First-principles data

| Compound | Space group | Functional | Result |
|---|---|---|---|
| RuY7Br12 | R-3 | r2SCAN+rVV10 | Y–Ru nearest-neighbor distance 2.65 Å; Y–Br nearest-neighbor distance 2.83 Å |
| PbFrF5 | Imma | r2SCAN | Pb–F nearest-neighbor distance 2.03 Å; Fr–F nearest-neighbor distance 3.08 Å |
| Pt7Ga3 | C2/m | r2SCAN | Pt–Ga nearest-neighbor distance 2.54 Å |
| AgPO2F2 | C2/c | r2SCAN | P–O nearest-neighbor distance 1.49 Å; P–F nearest-neighbor distance 1.54 Å; Ag–O nearest-neighbor distance 2.32 Å |
| Zn4NiMg5 | P4/mmm | r2SCAN | Mg–Ni nearest-neighbor distance 2.66 Å; Mg–Zn nearest-neighbor distance 2.77 Å |
| ErRe2 | P63/mmc | r2SCAN | NN Re–Re separation 2.62 Å; Er–Re nearest-neighbor distance 3.12 Å |
| Cr2LiCs3Br9 | P-3m1 | r2SCAN+U+rVV10 | Cr–Br nearest-neighbor distance 2.54 Å; Li–Br nearest-neighbor distance 2.74 Å; Cs–Br nearest-neighbor distance 3.71 Å |
| Pd7SbTe2 | I4/mmm | r2SCAN | Pd–Te nearest-neighbor distance 2.69 Å; NN Pd–Pd separation 2.79 Å; Pd–Sb nearest-neighbor distance 2.79 Å |
| VPuCsI6 | P312 | r2SCAN+U+rVV10 | V–I nearest-neighbor distance 2.88 Å; Pu–I nearest-neighbor distance 3.09 Å; Cs–I nearest-neighbor distance 3.77 Å |
| AgFe13Pr6 | I4/mcm | r2SCAN | NN Fe–Fe separation 2.45 Å; Pr–Fe nearest-neighbor distance 3.01 Å; Pr–Ag nearest-neighbor distance 3.23 Å |
| Sr2Pt6GaGe | C2/m | r2SCAN | Pt–Ge nearest-neighbor distance 2.48 Å; Pt–Ga nearest-neighbor distance 2.53 Å; Sr–Pt nearest-neighbor distance 3.15 Å |
| V2SnCl6 | C2/m | r2SCAN+U+rVV10 | V–Cl nearest-neighbor distance 2.49 Å; Sn–Cl nearest-neighbor distance 2.81 Å |
| Sc8CN3S4 | R-3m | r2SCAN | Sc–C nearest-neighbor distance 2.29 Å; Sc–N nearest-neighbor distance 2.29 Å; Sc–S nearest-neighbor distance 2.60 Å |
| SnIr5Ca2Si2 | P4/mbm | r2SCAN | Ir–Si nearest-neighbor distance 2.40 Å; Ca–Si nearest-neighbor distance 2.79 Å; Ir–Sn nearest-neighbor distance 2.82 Å |
| AlCoFe2 | P4mm | r2SCAN | Fe–Co nearest-neighbor distance 2.45 Å; NN Fe–Fe separation 2.47 Å; Co–Al nearest-neighbor distance 2.50 Å |
| FeTaSe3 | Cmc21 | r2SCAN+rVV10 | Fe–Se nearest-neighbor distance 2.36 Å; Ta–Se nearest-neighbor distance 2.49 Å |
| Zr6CoN4 | Cmcm | r2SCAN | Zr–N nearest-neighbor distance 2.24 Å; Co–Zr nearest-neighbor distance 2.55 Å |
| C8H8INO | P2_1/c | r2SCAN+rVV10 | H–N nearest-neighbor distance 1.02 Å; C–H nearest-neighbor distance 1.08 Å; C–O nearest-neighbor distance 1.23 Å; NN C–C separation 1.39 Å; C–I nearest-neighbor distance 2.10 Å |
| C12H32Cl2MgN4O6 | P-1 | r2SCAN+rVV10 | H–O nearest-neighbor distance 0.98 Å; H–C nearest-neighbor distance 1.09 Å; C–O nearest-neighbor distance 1.24 Å; N–C nearest-neighbor distance 1.33 Å; Mg–O nearest-neighbor distance 2.02 Å; H–Cl nearest-neighbor distance 2.13 Å |
| AcBr2F | R3m | r2SCAN+rVV10 | Ac–F nearest-neighbor distance 2.52 Å; Ac–Br nearest-neighbor distance 3.21 Å |
| KNpVCl6 | P-31c | r2SCAN+U+rVV10 | V–Cl nearest-neighbor distance 2.50 Å; Np–Cl nearest-neighbor distance 2.74 Å; K–Cl nearest-neighbor distance 3.07 Å |
| Sn2PtHf6 | P-62m | r2SCAN | Hf–Pt nearest-neighbor distance 2.68 Å; Hf–Sn nearest-neighbor distance 3.00 Å |
| FeBi3Ba4O12 | Im-3m | r2SCAN+U | Fe–O nearest-neighbor distance 2.06 Å; Bi–O nearest-neighbor distance 2.13 Å; Ba–O nearest-neighbor distance 3.01 Å |
| TcP2O7 | P2_1 | r2SCAN | P–O nearest-neighbor distance 1.51 Å; Tc–O nearest-neighbor distance 1.98 Å |
| IrRuScY | F-43m | r2SCAN | Sc–Ru nearest-neighbor distance 2.86 Å; Y–Ir nearest-neighbor distance 2.86 Å; Y–Ru nearest-neighbor distance 2.86 Å |
| InZnPtSc | F-43m | r2SCAN | Pt–In nearest-neighbor distance 2.84 Å; Sc–Pt nearest-neighbor distance 2.84 Å; Sc–Zn nearest-neighbor distance 2.84 Å |
| AuPdLa4 | P4/mcc | r2SCAN | La–Pd nearest-neighbor distance 3.16 Å; La–Au nearest-neighbor distance 3.23 Å |
| vanadium antimonide (VSb) | Pnma | r2SCAN | V–Sb nearest-neighbor distance 2.68 Å |
| HfK2Br5Cl | I4mm | r2SCAN+rVV10 | Hf–Cl nearest-neighbor distance 2.43 Å; Hf–Br nearest-neighbor distance 2.60 Å; K–Br nearest-neighbor distance 3.65 Å |
| Bi6In12Ag | R-3 | r2SCAN+rVV10 | Ag–Bi nearest-neighbor distance 2.92 Å; NN In–In separation 3.04 Å |
| Rh4Sc3As4 | Immm | r2SCAN | Rh–As nearest-neighbor distance 2.41 Å; Sc–As nearest-neighbor distance 2.86 Å |
| Y5PbTe4 | I4/m | r2SCAN+rVV10 | Pb–Y nearest-neighbor distance 3.03 Å; Y–Te nearest-neighbor distance 3.08 Å |